Calculated properties

compound	symmetry	theory	effective mass of holes in a direction inclined at 3° to [01−1] [mₑ]
triclinic Ca10CO27P6	P1	r²SCAN	50